Calculated properties

We ran RPBE ΔSCF on r²SCAN+rVV10 geometries on a C atom (bonded to 2 H, C and Al, and to Ni of the surface) of intact adsorbed AlEt3 on pristine (010) facet of Pnma NiSi (smallest lattice constant b) (surface coverage 0.89 nm⁻²) (remark: its lab check passed, but had no case like this; the thin slab distorts; the surface is metastable, as it has a lower form; at best metastable, as a reacted form is lower) and found that its core-level C 1s binding energy (from the Fermi level, calibrated to one measured line) is 283.73 eV.